{"formula": "Bi2Te3", "sg": "R-3m", "case": "sheet, 3 layers", "xc": "r²SCAN", "E_vac − E_VBM [eV]": 5.01, "measured": "Bi2Te3 (R-3m): ionisation energy = 5.3 eV (photoemission threshold)"}
{"formula": "monoclinic Sn2Ge6S3Se5", "sg": "Pm, #6", "case": "ultrathin sheet, 2-layer slab", "xc": "rSCAN", "remark": "doubtful: the reference from which the result counts may be unsound", "E_vac − E_VBM [eV]": 4.88}